Zn3S2Te (010) surface (space group #44), film thickness 11.9 Å | HSEsol | computed energy gap 2.18 eV
Ti2CrPt2CuAl2 (space group #115) | DFT (PBEsol) | density of electronic states g(E) within roughly 0.4 eV on either side of the Fermi level 0.518 states/eV per atom
Au5Zn2Al2 (space group #12) | DFT (PBEsol) (remark: without LO-TO splitting) | ω_max(Γ) 270 cm^-1
Ti2GaC MAX phase (space group #194) | r2SCAN+rVV10+SOC | density of electronic states g(E) within roughly 0.2 eV on either side of the Fermi level 0.330 states/eV per atom
alpha-ZrCr2, neutral Zr_Cr, 24 atoms per supercell | DFT (r2SCAN) | density of electronic states g(E) within roughly 0.4 eV on either side of the Fermi level 0.849 states/eV per atom
Sc3NiZn2 (space group #65) | DFT (PBEsol) | density of electronic states g(E) within roughly 0.2 eV on either side of the Fermi level 0.717 states/eV per atom | G_Hill 43.77 GPa | Hill-averaged Young's modulus 113.5 GPa | ν (Hill average) 0.297 | speed of sound (longitudinal, polycrystalline) 5.356 km/s | speed of sound (shear waves, polycrystal) 2.880 km/s
NiI3 (space group #148), nanosheet, 1 monolayer | r2SCAN+rVV10 | cleavage energy Ecl 0.25 J/m²
Sc2InAl3N6 (space group #25), O_N (next to 4 Al and 2 In), 1 out of 24 | rev-vdW-DF2 (remark: doubtful: it includes the strain energy of another functional's geometry) | substitution energy E_sub -2.42 eV
Ag3ZnAl6 (space group #164), neutral Al_Ag (site 2 of 2), 40-atom simulation cell, with respect to the elemental phases | SCAN+rVV10 (remark: doubtful: it includes the strain energy of another functional's geometry) | E_f 0.47 eV
Ag2HgSnSTe3 (space group #8), Ge_Sn, 1 out of 4 | HSE03 | computed largest energy gap near the Fermi level 0.307 eV | computed HOMO-LUMO gap 0.307 eV
ordered Hg0.6Zn0.4Te (space group #8), Ga_Zn, 1 out of 6 | DFT (PBEsol) | computed HOMO-LUMO gap 0.000 eV
In4AlAs5 (space group I-4), Hg substituting for In, 1 in 16 | DFT (r2SCAN) | a 9.506 Å | c-axis lattice parameter 6.013 Å | ⟨d⟩ from the doped site to its 4 NNs 2.638 Å | ΔV/V (per-atom volumes) -0.085 %
La6IrSn2 (space group #189) | OFR2 | computed energy gap 0.00 eV
Ti6O (space group #163), C_O, 1 out of 6 | DFT (PBEsol) | density of electronic states g(E) within roughly 0.4 eV on either side of the Fermi level 0.836 states/eV per atom
PtCuAl, (110)-cut slab, ca. 8 Å thick | DFT (r2SCAN) | computed energy gap 0.00 eV
HfZr2S6 (space group #148), Ta_Hf, 1 out of 4 | rVV10 | computed largest energy gap near the Fermi level 0.700 eV | computed HOMO-LUMO gap 0.000 eV